Q: What does r2SCAN give for Ag4InGaB2S8 [No. 5]?
A: The E_f is -0.47 eV/atom.

Q: What does PBEsol+SOC give for Mn4CuAl5 [No. 123]?
A: The net magnetic moment μ is 0.87 μ_B/atom.

Task: estimate the r2SCAN result for Pb5Se6 [No. 12].
Answer: DOS near E_F (about ±0.4 eV) 0.558 states/eV per atom

Task: estimate the MACE-MPA-0 (machine-learned potential) result for Co2NiIrAl4 [Pmm2] (remark: without LO-TO splitting).
Answer: maximum zone-center phonon frequency (no LO-TO splitting) 372 cm^-1

Q: What does HSE06+BSE give for Ge3Cl2Br4 [P-3m1]?
A: The BSE refractive index at 589 nm is 2.680.

Q: What does Stillinger-Weber (force field) give for Zn5SeTe4 [Cm] (+2% uniaxial strain along [001])?
A: The atomic volume is 27.4 Å3/atom.

Q: What does rev-vdW-DF2 give for Sb3AsSeS2 [Cm] (remark: doubtful)?
A: The DOS near E_F (about ±0.2 eV) is 0.134 states/eV per atom.

Q: What does SOGGA11 give for Cs2NaTiCl6 [No. 225]?
A: The net magnetic moment μ is 0.10 μ_B/atom.